Calculated properties

At the r2SCAN+D3(BJ) level, BaLa2HfO6 [R3] shows a static dielectric constant of 18.8.